Task: estimate the r2SCAN+rVV10 result for a surface O atom (bonded to H and 3 Mg, and to Hf of the adsorbate; 0.2 Å above the adsorbate-free surface's top heavy atom; one of 2 alike) beside the adsorbed product of the step O-H* + Hf(NMe2)4 → O-Hf(NMe2)3* + HNMe2 on MgO(111) after surface hydroxylation, with 13.1 OH/nm² in bridging positions (at a coverage of 1.09/nm²) (remark: the product may have lower forms).
Answer: bond length d(O-H) 0.96 Å, shortest O–Mg bond length 2.08 Å, maximum O–Mg bond length 2.21 Å and surface–adsorbate O–Hf bond length 2.36 Å

Q: What does r2SCAN+rVV10 give for a surface O atom (bonded to H and Si, and to Hf of the adsorbate; level with the adsorbate-free surface's top heavy atom) beside the adsorbed product of the step O-Hf(NEtMe)3* + Me2NNH2 → O-Hf(NEtMe)2(NHNMe2)* + HNEtMe (earlier: Hf(NEtMe)4 binds at O-H and loses NEtMe as HNEtMe) on α-cristobalite SiO₂(101) surface with 4.9 single silanol groups per nm² (at a coverage of 0.61/nm²) (remark: the product may have lower forms)?
A: The bond length d(O-H) is 0.97 Å, the bond length d(O-Si) is 1.65 Å and the surface–adsorbate O–Hf bond length is 2.51 Å.

Task: estimate the r2SCAN+rVV10 result for a surface O atom (bonded to H, and to C of the adsorbate; donating an H bond to O; 1.1 Å below the adsorbate-free surface's top heavy atom) beside reacted C2H2 (turned into C2H3O (with OH from the slab, on Al)) on non-crystalline Al₂O₃ carrying 7.2 OH per nm² of surface (at a coverage of 0.90/nm²) (remark: one small patch, and a learned potential made the glass; the surface is metastable, as it has a lower form; other products may be lower).
Answer: bond length d(O-H) 0.98 Å, surface–adsorbate O–C bond length 1.38 Å and H···acceptor distance of the hydrogen bond donated to O 1.94 Å

Task: estimate the r2SCAN+rVV10 result for a surface O atom (bonded to H, Ga and In; level with the adsorbate-free surface's top heavy atom) beside reacted HCOOH (split into CHO2 (on In and Zn) and H (on O)) on bare a-InGaZnO₄ surface (at a coverage of 0.86/nm²) (remark: one small patch, and a learned potential made the glass; other products may be lower).
Answer: bond length d(O-H) 0.96 Å, bond length d(O-Ga) 1.87 Å and bond length d(O-In) 2.14 Å

Task: estimate the r2SCAN+rVV10 result for a surface O atom (bonded to H and Ga, and to Hf of the adsorbate; accepting an H bond from O; 0.7 Å below the adsorbate-free surface's top heavy atom) beside the adsorbed product of the step O-H* + Hf(NMe2)4 → O-Hf(NMe2)3* + HNMe2 on β-phase Ga₂O₃ (010) facet with a hydroxyl layer of 5.8 terminally bound and 5.8 bridge-bonded OH per nm² (at a coverage of 0.73/nm²) (remark: the product may have lower forms).
Answer: bond length d(O-H) 0.96 Å, bond length d(O-Ga) 2.13 Å, surface–adsorbate O–Hf bond length 2.24 Å and acceptor···H separation in the H bond accepted from O–H 1.63 Å

Q: What does r2SCAN+rVV10 give for an O atom (bonded to H and C, and to Ru of the surface) of intact adsorbed HCOOH on bare RuAl (110) substrate (at a coverage of 1.00/nm²) (remark: at best metastable, as a reacted form is lower)?
A: The bond length d(O-H) is 0.97 Å, the bond length d(O-C) is 1.43 Å, the O–Ru bond length to the surface is 2.23 Å and the vertical distance above the highest heavy atom of the adsorbate-free surface is 2.1 Å.

Task: estimate the r2SCAN+rVV10 result for an O atom (bonded to H and C, and to Al of the surface) of intact adsorbed CF3COOH on bare NiAl(110) (coverage 1.08 per nm²).
Answer: bond length d(O-H) 0.97 Å, bond length d(O-C) 1.56 Å, O–Al bond length to the surface 1.90 Å and vertical distance above the highest heavy atom of the adsorbate-free surface 1.9 Å

Task: estimate the r2SCAN+rVV10 result for an O atom (bonded to H and Si) of gaseous tris(tert-butoxy)(hydroxy)silane (Si(OH)(OtBu)3) (free molecule).
Answer: bond length d(O-H) 0.96 Å and bond length d(O-Si) 1.64 Å

Q: What does r2SCAN+rVV10 give for a surface O atom (bonded to 2 H and Hf; 0.2 Å above the adsorbate-free surface's top heavy atom) beside intact adsorbed MoOCl4 on hydroxylated (1̄11) surface of monoclinic HfO₂ with 2.3 terminal and 2.3 bridging OH groups per nm² (at a coverage of 0.76/nm²) (remark: partly dissociated, with a bond stretched by over 18%; a bond of the surface opens)?
A: The bond length d(O-H) is 0.97 Å and the bond length d(O-Hf) is 2.27 Å.

Q: What does r2SCAN+rVV10 give for an O atom (in OH; bonded to H, and to 2 Ru of the surface) of the adsorbed product of the step H2O → OH* + H* (H2O dissociates at a bond to H) on (2×2)-O_hcp/Ru(0001) at θ_O = 0.25 (at a coverage of 0.99/nm²) (remark: the product may have lower forms)?
A: The bond length d(O-H) is 0.97 Å, the minimum O–Ru bond distance to the substrate is 2.08 Å, the maximum bond length r_max(O–Ru_surf) is 2.15 Å and the vertical distance above the highest heavy atom of the adsorbate-free surface is 0.5 Å.

Task: estimate the r2SCAN+rVV10 result for a surface O atom (bonded to H and Zn, and to Ga of the adsorbate; donating an H bond to O; 0.5 Å above the adsorbate-free surface's top heavy atom) beside the adsorbed product of the step O-H* + GaEt3 → O-GaEt2* + C2H6 on hydroxyl-terminated wurtzite ZnO(0001) with bridging OH at a surface density of 5.6 nm⁻² (at a coverage of 0.92/nm²) (remark: the slab has an unscreened polarization field; the product may have lower forms).
Answer: bond length d(O-H) 0.97 Å, bond length d(O-Zn) 1.98 Å, surface–adsorbate O–Ga bond length 1.97 Å and H···acceptor distance of the hydrogen bond donated to O 2.16 Å

Q: What does r2SCAN+rVV10 give for a surface O atom (bonded to H and 2 Zr; 0.1 Å above the adsorbate-free surface's top heavy atom) beside reacted H2S (split into SH (on Zr) and H (on O)) on pristine monoclinic ZrO₂(1̄11) (at a coverage of 0.75/nm²) (remark: other products may be lower)?
A: The bond length d(O-H) is 0.97 Å, the shortest O–Zr bond length is 2.17 Å and the maximum O–Zr bond length is 2.19 Å.